DFT results

We ran r2SCAN+rVV10, against HSE06's band edges on As on O's site in Sr5Sb2O2 (Ima2) and found that its acceptor energy level EA measured from the top of the valence band is 0.57 eV and its depth ΔE of the deepest defect level from the closer of Ec and Ev is 0.57 eV.